Calculated properties

When rhombohedral PtCu₄ in R-3m, #166 (under biaxial strain of +1.5% in the (0001) plane, other dimensions fixed) is calculated with SevenNet-l3i5 (machine-learned potential), the energy relative to the unstrained structure is 7.248 meV per atom and the mean in-plane stress (negative in compression) is 5.719 GPa. When orthorhombic ZrTi₃Si₄ in Pmm2, #25 is calculated with GGA-PBEsol, the density of states N(E) averaged over approximately E_F ± 0.2 eV is 0.455 states/eV per atom. When monoclinic Y₃Sc₂In₃N₈ in Cm, #8 is calculated with r²SCAN, the minimum distance from In to its nearest neighbors is 2.326 Å and the maximum distance from In to its first-shell neighbors is 2.407 Å. We ran BLYP on YF3 in Pm-3m and found that its Voigt-Reuss-Hill Poisson ratio ν_VRH is 0.324.